PET-OMat-S (machine-learned potential) run on CoPtNi2Al4 [P4mm], Ir at the Co position, 1 out of 4 finished: substitutional energy = -0.66 eV
r2SCAN meta-GGA run on Cd2HgS2Se [Cmc2_1], Al at the Hg position, 1 out of 6 finished: substitutional energy = -1.18 eV
DFT-LDA run on Ag3AsO4 (silver arsenate) [R3c], S at the O position (1-fold site), 1 out of 16 (remark: doubtful: it includes the strain energy of another functional's geometry) finished: substitutional energy = 1.22 eV
DFT (PBEsol) run on B-type scandium oxide [C2/m], La at the Sc position (site 3 of 3), 1 out of 12 finished: substitutional energy = 1.66 eV